[PBE+D3(BJ)] SiSSe (P3m1): mean electron effective mass = 0.32 m_e
[PBE] ScYAl2O6 (R32): mean electron effective mass = 3.15 m_e
[LDA] ScInAl2N4 (P3m1): mean electron effective mass = 0.30 m_e
[PBE] Ta3VO10 (Pm), under biaxial strain of +3% in the (001) plane (remark: doubtful): mean electron effective mass = 3.83 m_e
[AM05] LiAsZr2O6 (P4/mmm): mean electron effective mass = 0.42 m_e
[rSCAN] Ga2Al2P3As (Pm): mean electron effective mass = 0.37 m_e
[PBE+D3(BJ)] ordered W0.75Mo0.25Se2 (Imm2), under biaxial strain of +0.5% in the (001) plane (remark: doubtful): mean electron effective mass = 0.50 m_e
[revPBE] PbCdS2O6 (Pm), under biaxial strain of -0.75% in the (001) plane: mean electron effective mass = 1.04 m_e